First-principles data

A sheet of Sn2SeS3 was studied in DFT (LDA) (remark: doubtful: the cell and its end members may not have kept one structure), where its ΔE_mix vs. isostructural 2D SnSe2 and 2D SnS2 equals 4.690 meV/atom.